Computed values

compound, space group, system, functional, remark, result
KSe2Tm, No. 166, -, PBEsol, -, energy of formation -1.58 eV/atom
Cd4HgSe2Te3, No. 160, +3.6% uniaxial strain along [11-20], HSE06, -, lattice constant a 4.513 Å; lattice constant c 54.98 Å; density 5.971 g/cm³; mean distance to the nearest neighbour 2.739 Å; shortest distance from Cd to its first shell of neighbours 2.666 Å; longest distance from Cd to its first shell of neighbours 2.847 Å
tetragonal CHN, -, at 1.5 GPa, rVV10, -, lowest optical phonon at the zone centre (negative if imaginary) 255.5 cm⁻¹
AgAlO2, P63/mmc, -, r2SCAN, -, onset of strong absorption (10 per μm) 3.375 eV; reflectance at 589 nm 17.62 %; refractive index at 589 nm 2.446; extinction coefficient at 589 nm 0.000; refractive index at 193 nm 0.865; extinction coefficient at 193 nm 1.143
Al3GaP3Sb, No. 160, -, TPSS, -, energy of formation -0.41 eV/atom
Sc2MnPt9, I4/mmm, I4/mmm order with 67% unlike pairs, r2SCAN, not the ground state, volume 15.5 Å³/atom
As4GaIn5N2, No. 8, -2% biaxial strain in the (010) plane, r2SCAN, -, calculated band gap 0.00 eV
CaCdO6SeZn, No. 146, -, MACE-MPA-0 (machine-learned potential), -, shear modulus (Hill average) 56.73 GPa; Young's modulus (Hill average) 147.5 GPa; elastic constant C11 212.1 GPa; elastic constant C12 81.20 GPa; elastic constant C13 88.93 GPa; elastic constant C33 169.6 GPa